[the study of adsorption in HSE06+D4 (starting from r2SCAN's structures)] scheelite SrWO4(0 0 1) in I4_1/a, tetragonal: adsorption energy of CO by HSE06+D4 = -0.35 eV, adsorption energy of H2O by HSE06+D4 = -0.83 eV, adsorption energy of CO less that of H2O by HSE06+D4 = 0.47 eV
[the study of adsorption in HSE06+D4 (starting from r2SCAN+rVV10's structures)] AgSn2Te3 in Immm, (103) surface: adsorption energy of CO by HSE06+D4 = -0.17 eV
[the study of adsorption in HSE06+D4 (starting from r2SCAN+rVV10's structures)] CsI3(0 1 0) in Pnma, orthorhombic: adsorption energy of CO by HSE06+D4 = -0.19 eV
[the study of adsorption in HSE06+D4 (starting from r2SCAN+rVV10's structures)] CsAgS3(0 1 0) in C2/c, monoclinic: adsorption energy of CO by HSE06+D4 = -0.21 eV